hexagonal Ga2Ag3Sr (space group #191) was studied in rMS-RPBEl, where its density of states within about 0.2 eV of the Fermi level equals 0.465 states/eV per atom.

Within PBEsol+D3(BJ)-ATM, hexagonal Al3Pd2Y (space group #191) is found to have a density of states within about 0.2 eV of the Fermi level of 0.412 states/eV per atom, a shear modulus (Hill average) of 76.84 GPa, a Young's modulus (Hill average) of 193.3 GPa, an elastic constant C11 of 219.2 GPa, an elastic constant C12 of 75.03 GPa and an elastic constant C13 of 85.08 GPa.

hexagonal RuHfSi (space group #189) was studied in hybrid DFT (HSE06), where its density of states within about 0.2 eV of the Fermi level equals 0.278 states/eV per atom.

PdPt2CoGe2 (space group P-6m2) was studied in hybrid DFT (HSE06), where its density of states within about 0.2 eV of the Fermi level equals 0.386 states/eV per atom.

Within DFT-PBEsol, cubic SnAlV6 (space group #200) is found to have a density of states within about 0.2 eV of the Fermi level of 1.647 states/eV per atom, a spin polarisation near the Fermi level of -8.90 %, a shear modulus (Hill average) of 23.60 GPa, a Young's modulus (Hill average) of 67.72 GPa, an elastic constant C11 of 232.8 GPa and an elastic constant C12 of 142.9 GPa.

orthorhombic In2RuYb (space group #63) was studied in HSEsol, where its density of states within about 0.2 eV of the Fermi level equals 0.296 states/eV per atom.

RhNi4 (space group I4/mmm) (+2% biaxial strain in the (001) plane) was studied in DFT-PBEsol, where its density of states within about 0.2 eV of the Fermi level equals 1.711 states/eV per atom, its spin polarisation near the Fermi level equals -50.84 %, its largest spin moment on one atom equals 0.660 μB, its orbital moment of the most magnetic element equals 0.054 μB, its energy relative to the unstrained cell equals 6.920 meV/atom and its mean in-plane stress, positive in tension equals 4.617 GPa.

CuO (space group Cmce) (+0.5% uniaxial strain along [100]) was studied in DFT (LDA), where its density of states within about 0.2 eV of the Fermi level equals 0.743 states/eV per atom.

orthorhombic ordered Rb2Al2.5In0.5 (space group #44) (ε_biax = -1% in the (001) plane) was studied in PBEsol+D3, where its density of states within about 0.2 eV of the Fermi level equals 0.096 states/eV per atom.

Within DFT-PBEsol, tetragonal Ni3PtFe2Cr2 (space group #107) is found to have a density of states within about 0.2 eV of the Fermi level of 0.952 states/eV per atom, a spin polarisation near the Fermi level of -9.14 % and a largest spin moment on one atom of 2.529 μB.

Within DFT-PBEsol, orthorhombic ordered Y2Si0.5Ge0.5S (space group #65) is found to have a density of states within about 0.2 eV of the Fermi level of 0.188 states/eV per atom.

orthorhombic Zn3MgCa3 (space group #44) was studied in DFT (LDA), where its density of states within about 0.2 eV of the Fermi level equals 0.738 states/eV per atom.

Within BLYP, vanadium aluminium carbide MAX phase is found to have a density of states within about 0.2 eV of the Fermi level of 0.585 states/eV per atom.

tetragonal AlIr3 (space group #140) (ε_biax = +2% in the (001) plane) was studied in SG4, where its density of states within about 0.2 eV of the Fermi level equals 0.824 states/eV per atom, its energy relative to the unstrained cell equals 13.66 meV/atom and its mean in-plane stress, positive in tension equals 7.406 GPa.

Within DFT (LDA), Ti5WMn4 (space group P4/mmm) (at 4 GPa) is found to have a density of states within about 0.2 eV of the Fermi level of 1.128 states/eV per atom.

MgZrAu (space group P-62m) was studied in DFT-PBEsol, where its density of states within about 0.2 eV of the Fermi level equals 0.771 states/eV per atom, its shear modulus (Hill average) equals 32.64 GPa, its Young's modulus (Hill average) equals 89.20 GPa, its elastic constant C11 equals 164.7 GPa, its elastic constant C12 equals 67.90 GPa and its elastic constant C13 equals 107.3 GPa.